Formula, Symmetry, Method, Calculated G₀W₀ quasiparticle band gap [eV], G0W0 upper valence band width [eV], QP bandgap minus upper VB width (one-shot GW) [eV], Depth of the highest-lying core band below the valence-band maximum from one-shot GW [eV], Separation between the top of the outermost core band and the bottom of the band just above it [eV], Calculated G0W0 band gap minus the depth of the outermost core band below the VBM [eV]
K2PbF4, P21/c, "G0W0 for the filled bands (from r²SCAN, with r²SCAN's spin-orbit coupling)", 7.24, 1.06, 6.18, 12.46, 5.98, -5.23